Simulation summary

Within r2SCAN+rVV10//rev-vdW-DF2, RhO2(ads) → RhO(ads) + O(ads) on the Rh(100) surface (remark: this method puts whole depositions too far uphill) is found to have a reaction energy with each species adsorbed separately of 0.13 eV.

CH3NHCH* → CH3NHC* + H* on Co/Si-terminated CoSi2(110) was studied in optB88-vdW//rev-vdW-DF2 (remark: not checked against measurements), where its reaction energy with each species adsorbed separately equals 0.46 eV.

N2H4* → 2 NH2* on Cp-precovered Mo(321) (2.4 Cp/nm²) (lateral cell area: 1.67 nm²) was studied in rev-vdW-DF2 (remark: not checked against measurements; the layer rearranges into a lower form than its reference; the layer has a lower arrangement that the search missed), where its reaction energy with each species adsorbed separately equals -3.19 eV.